{"compound": "3-layer stack of H-MoTe2 in AbA BcB CaC stacking", "system": "sites lettered from the bottom, anions in capitals, in an applied vertical field D/ε0, positive upward, atoms held fixed", "method": "HSE06 on r²SCAN+rVV10 geometries", "remark": "not checked against measurements", "computed band gap under an applied electric field of -2 V/nm [eV]": 1.256, "computed band gap under an applied electric field of 0 V/nm [eV]": 1.402, "computed band gap under an applied electric field of 2 V/nm [eV]": 1.052}
{"compound": "van der Waals stack of 4 WSe₂ layers ordered AbA, BcB, CaC, AbA from the bottom up", "system": "sites lettered from the bottom, anions in capitals, in an applied vertical field D/ε0, positive upward, atoms held fixed", "method": "HSE06 on r²SCAN+rVV10 geometries", "remark": "not checked against measurements", "computed band gap under an applied electric field of -2 V/nm [eV]": 1.453, "computed band gap under an applied electric field of 0 V/nm [eV]": 1.679, "computed band gap under an applied electric field of 2 V/nm [eV]": 1.234}
{"compound": "4L MoS₂ (AbA/BcB/AbA/BcB)", "system": "sites lettered from the bottom, anions in capitals, in an applied vertical field D/ε0, positive upward, atoms held fixed", "method": "HSE06 on r²SCAN+rVV10 geometries", "remark": "not checked against measurements", "computed band gap under an applied electric field of -2 V/nm [eV]": 1.127, "computed band gap under an applied electric field of 0 V/nm [eV]": 1.532, "computed band gap under an applied electric field of 2 V/nm [eV]": 1.081}
{"compound": "Janus MoSSe homobilayer with atomic sequence S-Mo-Se-Se-Mo-S and stacking sequence AbA BcB from bottom to top", "system": "sites lettered from the bottom, anions in capitals, in an applied vertical field D/ε0, positive upward, atoms held fixed", "method": "HSE06 on r²SCAN+rVV10 geometries", "remark": "not checked against measurements", "computed band gap under an applied electric field of -2 V/nm [eV]": 1.759, "computed band gap under an applied electric field of 0 V/nm [eV]": 1.867, "computed band gap under an applied electric field of 2 V/nm [eV]": 1.713}
{"compound": "van der Waals stack of 4 WS₂ layers ordered AbA, BcB, CaC, AbA from the bottom up", "system": "sites lettered from the bottom, anions in capitals, in an applied vertical field D/ε0, positive upward, atoms held fixed", "method": "LDA", "remark": "not checked against measurements", "computed band gap under an applied electric field of -2 V/nm [eV]": 0.968, "computed band gap under an applied electric field of -1 V/nm [eV]": 1.019, "computed band gap under an applied electric field of -0.4 V/nm [eV]": 1.005, "computed band gap under an applied electric field of 0 V/nm [eV]": 0.978, "computed band gap under an applied electric field of 0.4 V/nm [eV]": 0.939, "computed band gap under an applied electric field of 1 V/nm [eV]": 0.863}
{"compound": "Janus WSSe homobilayer with atomic sequence Se-W-S-S-W-Se and stacking sequence AbA BcB from bottom to top", "system": "sites lettered from the bottom, anions in capitals, in an applied vertical field D/ε0, positive upward, atoms held fixed", "method": "HSE06 on r²SCAN+rVV10 geometries", "remark": "not checked against measurements", "computed band gap under an applied electric field of -2 V/nm [eV]": 1.581, "computed band gap under an applied electric field of 0 V/nm [eV]": 1.651, "computed band gap under an applied electric field of 2 V/nm [eV]": 1.515}
{"compound": "MoSe₂ (3 layers, stacking AbA/CaC/AbA)", "system": "sites lettered from the bottom, anions in capitals, in an applied vertical field D/ε0, positive upward, atoms held fixed", "method": "LDA", "remark": "not checked against measurements", "computed band gap under an applied electric field of -2 V/nm [eV]": 0.889, "computed band gap under an applied electric field of -1 V/nm [eV]": 0.925, "computed band gap under an applied electric field of -0.4 V/nm [eV]": 0.936, "computed band gap under an applied electric field of 0 V/nm [eV]": 0.938, "computed band gap under an applied electric field of 0.4 V/nm [eV]": 0.936, "computed band gap under an applied electric field of 1 V/nm [eV]": 0.925}